Calculated properties

electron-impact fragmentation of TiF(NH3) gas into the anion TiF⁻ and the cation NH3⁺ by CCSD(T)//ωB97X-D3(BJ) (remark: not checked against measurements; a ground state's spin is unsure) => thermochemical threshold energy at 0 K 10.00 eV
the gas-phase dissociative electron attachment e⁻ + W(CO)3(PH3) → W(CO)3⁻ + PH3 by PBE0-D3(BJ)//ωB97X-D3(BJ) (remark: not checked against measurements) => thermochemical threshold energy at 0 K -0.19 eV
gas-phase negative ion formation via e⁻ + WO(OH)2 → W(OH)2 + O⁻ by ωB97M-V//ωB97X-D3(BJ) (remark: not checked against measurements; a ground state's spin is unsure) => thermochemical threshold energy at 0 K 5.89 eV
dissociative electron ionisation of an isolated NbCl5(OH2) molecule into NbCl5⁺, neutral H2O and 2 outgoing electrons by PBE0-D3(BJ)//ωB97X-D3(BJ) (remark: not checked against measurements) => thermochemical threshold energy at 0 K 10.63 eV
gas-phase dissociative ionization e⁻ + AlMe2(CH2SiMe3) → AlMe(CH2SiMe3) + CH3⁺ + 2 e⁻ by ωB97M-V//ωB97X-D3(BJ) (remark: not checked against measurements) => thermochemical threshold energy at 0 K 13.39 eV
gas-phase ion-pair formation e⁻ + Ru(allyl)Cl(CO) → RuCl(CO)⁻ + allyl⁺ + e⁻ by ωB97M-V//ωB97X-D3(BJ) (remark: not checked against measurements) => thermochemical threshold energy at 0 K 8.75 eV
the gas-phase ion-pair formation e⁻ + Sn(iPr)(NMe2) → Sn(NMe2)⁺ + iPr⁻ + e⁻ by r2SCAN-D4//ωB97X-D3(BJ) (remark: not checked against measurements) => thermochemical threshold energy at 0 K 8.64 eV
the gas-phase dissociative ionization e⁻ + SbMe2(iPr) → SbMe(iPr) + CH3⁺ + 2 e⁻ by r2SCAN-D4//ωB97X-D3(BJ) (remark: not checked against measurements) => thermochemical threshold energy at 0 K 12.47 eV
gas-phase ion-pair formation e⁻ + Mo(allyl)(CO) → Mo(CO)⁺ + allyl⁻ + e⁻ by ωB97M-V//ωB97X-D3(BJ) (remark: not checked against measurements; unsure, as CCSD(T) disagrees; a ground state's spin is unsure) => thermochemical threshold energy at 0 K 8.58 eV
the gas-phase ion-pair formation e⁻ + MnBr(CO)2 → MnBr(CO)⁻ + CO⁺ + e⁻ by B2GP-PLYP-D3(BJ)//ωB97X-D3(BJ) (remark: not checked against measurements; spin-contaminated) => thermochemical threshold energy at 0 K 13.63 eV
gas-phase negative ion formation via e⁻ + SrH2 → SrH + H⁻ by B2GP-PLYP-D3(BJ)//ωB97X-D3(BJ) (remark: not checked against measurements) => thermochemical threshold energy at 0 K 1.75 eV
the gas-phase dissociative ionization e⁻ + Ir(acac)2 → Ir(acac) + acac⁺ (rearranged) + 2 e⁻, acac: acetylacetonato by B2GP-PLYP-D3(BJ)//ωB97X-D3(BJ) (remark: not checked against measurements) => thermochemical threshold energy at 0 K 13.45 eV
the gas-phase ion-pair formation e⁻ + SnH(NH2)3 → SnH(NH2)2⁺ + NH2⁻ + e⁻ by ωB97M-V//ωB97X-D3(BJ) (remark: not checked against measurements) => thermochemical threshold energy at 0 K 9.10 eV
the gas-phase dissociative ionization e⁻ + PtF6 → PtF5 + F⁺ + 2 e⁻ by ωB97M-V//ωB97X-D3(BJ) (remark: not checked against measurements) => thermochemical threshold energy at 0 K 19.34 eV
reaction AsHI(g) + e⁻ → AsH⁺(g) + I(g) + 2e⁻ by r2SCAN-D4//ωB97X-D3(BJ) (remark: not checked against measurements) => thermochemical threshold energy at 0 K 11.94 eV
the gas-phase ion-pair formation e⁻ + MoFCl → MoF⁺ + Cl⁻ + e⁻ by ωB97M-V//ωB97X-D3(BJ) (remark: not checked against measurements) => thermochemical threshold energy at 0 K 8.37 eV
reaction YI2(OH)(g) + e⁻ → YI(OH)⁺(g) + I(g) + 2e⁻ by PBE0-D3(BJ)//ωB97X-D3(BJ) (remark: not checked against measurements) => thermochemical threshold energy at 0 K 9.94 eV
ionizing collision of an electron with a free HCNH molecule producing HNC + H⁺ + 2e, parent molecule: iminomethyl radical by r2SCAN-D4//ωB97X-D3(BJ) (remark: not checked against measurements) => thermochemical threshold energy at 0 K 15.23 eV
ionizing collision of an electron with a free XeF4 molecule producing XeF3 + F⁺ + 2e by ωB97M-V//ωB97X-D3(BJ) (remark: not checked against measurements) => thermochemical threshold energy at 0 K 19.58 eV
the gas-phase ion-pair formation e⁻ + AuMe(CO) → AuMe⁻ + CO⁺ + e⁻ by r2SCAN-D4//ωB97X-D3(BJ) (remark: not checked against measurements) => thermochemical threshold energy at 0 K 14.86 eV
gas-phase dissociative electron attachment e⁻ + MoOCl(NEt2) → MoOCl⁻ + NEt2 by ωB97M-V//ωB97X-D3(BJ) (remark: not checked against measurements; a ground state's spin is unsure) => thermochemical threshold energy at 0 K 1.81 eV
electron-induced heterolysis of gas-phase Rh(NH3) into the Rh anion and the NH3 cation by r2SCAN-D4//ωB97X-D3(BJ) (remark: not checked against measurements; an atom's spin-orbit lowering may be too small) => thermochemical threshold energy at 0 K 9.71 eV
gas-phase dissociative ionization e⁻ + ZnMe → Zn + CH3⁺ + 2 e⁻ by PBE0-D3(BJ)//ωB97X-D3(BJ) (remark: not checked against measurements) => thermochemical threshold energy at 0 K 10.69 eV
the gas-phase ion-pair formation e⁻ + InH2(NH3) → InH2⁻ + NH3⁺ + e⁻ by CCSD(T)//ωB97X-D3(BJ) (remark: not checked against measurements) => thermochemical threshold energy at 0 K 9.31 eV
the gas-phase dissociative electron attachment e⁻ + BBrI → BBr⁻ + I by CCSD(T)//ωB97X-D3(BJ) (remark: not checked against measurements) => thermochemical threshold energy at 0 K 1.64 eV
gas-phase dissociative ionization e⁻ + SeH(NEtMe) → Se(NEtMe)⁺ + H + 2 e⁻ by r2SCAN-D4//ωB97X-D3(BJ) (remark: not checked against measurements) => thermochemical threshold energy at 0 K 10.22 eV
the gas-phase dissociative electron attachment e⁻ + CF3SO3H → SO2(OH) + CF3⁻, parent molecule: trifluoromethanesulfonic acid by CCSD(T)//ωB97X-D3(BJ) (remark: not checked against measurements) => thermochemical threshold energy at 0 K 1.19 eV
the gas-phase ion-pair formation e⁻ + SiMe2(OSiMe3)2 → CH3Si(O)(CH3)OSi(CH3)3⁻ + SiMe3⁺ + e⁻, parent molecule: octamethyltrisiloxane by B2GP-PLYP-D3(BJ)//ωB97X-D3(BJ) (remark: not checked against measurements) => thermochemical threshold energy at 0 K 8.82 eV
gas-phase dissociative ionization e⁻ + AuMe3 → AuMe2 + CH3⁺ + 2 e⁻ by r2SCAN-D4//ωB97X-D3(BJ) (remark: not checked against measurements) => thermochemical threshold energy at 0 K 11.72 eV
gas-phase dissociative ionization e⁻ + AlCl(OMe) → Al(OMe)⁺ + Cl + 2 e⁻ by r2SCAN-D4//ωB97X-D3(BJ) (remark: not checked against measurements) => thermochemical threshold energy at 0 K 11.77 eV
gas-phase dissociative electron attachment e⁻ + TeH(NEtMe) → Te(NEtMe) + H⁻ by r2SCAN-D4//ωB97X-D3(BJ) (remark: not checked against measurements) => thermochemical threshold energy at 0 K 1.73 eV
the gas-phase dissociative electron attachment e⁻ + RuBr(CO)4 → RuBr(CO)3⁻ + CO by r2SCAN-D4//ωB97X-D3(BJ) (remark: not checked against measurements) => thermochemical threshold energy at 0 K -1.67 eV